Simulation summary

| crystal | case | functional | remark | binding energy of H relative to interstitial H at 5.8 Å into the amorphous InGaZn₄O₇, positive for bound, E_F at the a-InGaZn₄O₇ VBM [eV] | E_b(H) referenced to H interstitial 5.8 Å inside a-InGaZn₄O₇, bound > 0, E_F = midgap of a-InGaZn₄O₇ [eV] | energy to release H to an interstitial site 5.8 Å into amorphous InGaZn₄O₇, Fermi level at the CBM of amorphous InGaZn₄O₇ [eV] |
|---|---|---|---|---|---|---|
| defect complex of Mg_Zn and H near the interface of amorphous HfO₂ on amorphous InGaZn₄O₇ | 2.3 Å from interface 1 on the amorphous InGaZn₄O₇ side | r²SCAN | one site in one model; not checked against measurements | 0.64 | 0.64 | 0.64 |